Calculated properties

1. α-cristobalite SiO2(101) with 4.9 single silanols per nm², band of the Si-O stretch of O bonded to Hf and Si (mixed with the Hf-O stretch of O bonded to Hf and Si; one mode per cell) at the reacting site before the step Hf-O-H* + Hf(NMe2)4 → Hf-O-Hf(NMe2)3* + HNMe2 (earlier: HfCl4 binds at O-H and loses Cl as HCl, then H2O replaces the grafted group's Cl with OH, releasing HCl (three times)), 1.6 nm² cell: rev-vdW-DF2 average bond length for the stretching mode 1.621 angstrom
2. Mo(110) with no preadsorbed species, band of the Mo-N stretch of N bonded to two C and two Mo (mixed with the skeletal bend at N bonded to two C and two Mo; one mode per cell) at the reacting site after the step NMe2* → MeN=CH2* + H* (earlier: NMe2 is adsorbed alone), 1.1 nm² cell: r2SCAN+rVV10 (remark: the product may have lower forms) average bond length for the stretching mode 2.118 angstrom, Cartesian interatomic force constant along the bond 9.7 eV/Å², relative contribution of the named vibration to the band 48 %
3. hydroxylated monoclinic HfO2(001), with 7.6 bridging OH per nm², band of the Hf-O stretch of O bonded to three Hf (mixed with the antisymmetric Hf-O stretch of OH bonded to two Hf; antisymmetric Hf-O stretch of O bonded to three Hf; the higher in wavenumber of 2 such; one mode per cell) at the reacting site after the step O-H* + O-HfCl3* → (O)2HfCl2* + HCl (earlier: HfCl4 binds at O-H and loses Cl as HCl; one surface proton had also moved), 1.1 nm² cell: GGA-PBEsol (remark: the product may have lower forms) average bond length for the stretching mode 2.092 angstrom
4. amorphous InGaZnO4 with 6.9 OH/nm², band of the Ga-O stretch of O bonded to Ga and Si (mixed with the antisymmetric Si-Cl stretch of Cl bonded to Si; one mode per cell) at the reacting site before the step O-Si(SiCl3)Cl2* + H2O → O-Si(SiCl3)Cl(OH)* + HCl (earlier: Si2Cl6 binds at O-H and loses Cl as HCl; SiCl3 = trichlorosilyl), 1.2 nm² cell: r2SCAN+rVV10 (remark: one small patch, and a learned potential made the glass) average bond length for the stretching mode 1.814 angstrom, Cartesian interatomic force constant along the bond 15.3 eV/Å², relative contribution of the named vibration to the band 39 %
5. Ir(111) with no preadsorbed species, band of the symmetric C-H stretch of CH3 bonded to C (one mode per cell) at the reacting site after the step Ru(EtCp)2 → C14H17Ru* + H* (Ru(EtCp)2 dissociates at a C-H bond of an ethyl's CH3), 1.0 nm² cell: r2SCAN+rVV10 (remark: the product may have lower forms) average bond length for the stretching mode 1.095 angstrom, Cartesian interatomic force constant along the bond 29.4 eV/Å²
6. Pt(111) with no preadsorbed species, band of the symmetric Pt-O stretch of O bonded to three Pt (one mode per cell) at the reacting site after the step MoO2Cl2 → MoOCl2* + O*, 1.1 nm² cell: rev-vdW-DF2 (remark: the product may have lower forms) average bond length for the stretching mode 2.051 angstrom
7. β-Si3N4(0001) with 6.0 NH2 and 6.0 NH per nm², band of the N-H stretch of weakly hydrogen-bonded NH2 bonded to Hf and Si (the lower in wavenumber of 2 such; one mode per cell) at the reacting site after the step N-H* + HfBr4 → N-HfBr3* + HBr, 1.5 nm² cell: GGA-PBEsol (remark: the product may have lower forms) average bond length for the stretching mode 1.039 angstrom
8. otherwise H-covered Si(110), band of the Si-Si stretch of SiH3 bonded to Si (mixed with the Si-Si stretch of SiH2 bonded to two Si; motion of the slab's own bonds; one mode per cell) at the reacting site before the step Si2H5* → SiH* + SiH4(g) (at two bonded surface atoms (Si-Si2H5 and Si-H)), 1.3 nm² cell: rev-vdW-DF2 average bond length for the stretching mode 2.351 angstrom
9. bare Ru(0001), band of the antisymmetric Si-C stretch of CH3 bonded to Ru and Si (one mode per cell) at the reacting site after the step SiHMe3 → SiMe3* + H*, 1.0 nm² cell: rev-vdW-DF2 (remark: the product may have lower forms) average bond length for the stretching mode 1.934 angstrom
10. Ge(100)-(2×1):H with one H bonded to each Ge of every dimer, band of the N-C stretch of CH2 bonded to C and N (mixed with the rock of CH3 bonded to N; the higher in wavenumber of 2 such; one mode per cell) at the reacting site after the step Ge-H* + Hf(NEtMe)4 → Ge-Hf(NEtMe)3* + HNEtMe, 1.3 nm² cell: GGA-PBEsol (remark: the product may have lower forms) average bond length for the stretching mode 1.443 angstrom
11. Si0.5Ge0.5(100) with OH bonded to each dimer's Si and H bonded to its Ge, alternating from side to side along the dimer row, band of the Si-O stretch of OH bonded to Si (mixed with the bend of OH bonded to Si; motion of the slab's own bonds; the lower in wavenumber of 2 such; 2 modes per cell) at the reacting site before the step O-H* + Hf(NMe2)4 → O-Hf(NMe2)3* + HNMe2, 1.2 nm² cell: rev-vdW-DF2 (remark: one random arrangement of the alloy) average bond length for the stretching mode 1.677 angstrom
12. hydroxylated α-Al2O3(0001) (15.3 bridging OH/nm²), band of the Al-O stretch of O bonded to two Al and Hf (mixed with the bend of CH bonded to two C; one mode per cell) at the reacting site after the step O-H* + Hf(MeCp)2Me(OMe) → O-Hf(MeCp)2(OMe)* + CH4, 1.4 nm² cell: rev-vdW-DF2 (remark: the product may have lower forms) average bond length for the stretching mode 1.822 angstrom